First-principles data

With PET-MAD-S 1.6 (machine-learned potential), we obtain for InGaPSb (Pmm2) a ΔH$_{f}$ of -0.26 eV per atom.
With PET-OMat-S (machine-learned potential), we obtain for MnMgO$_{2}$ (#166) (remark: not the ground state; without LO-TO splitting) a highest phonon wavenumber at q = 0 (without LO–TO splitting) of 510 cm⁻¹.
Measurements on Fe0.5Co0.5 (alloy) find an ordered moment of 2.9 μB (for Fe, neutron diffraction). With optB88-vdW, we obtain for FeCo (#11) a N(E) within ~0.2 eV of E$_{F}$ of 0.967 states/eV per atom, a near-E$_{F}$ spin polarization of -64.16 % and a maximum atom-resolved spin moment of 2.501 μ_B.
Calculations on Ti$_{2}$NbC$_{2}$Si (#187) with PET-OMat-S (machine-learned potential) (remark: without LO-TO splitting) yield a highest phonon wavenumber at q = 0 (without LO–TO splitting) of 659 cm⁻¹.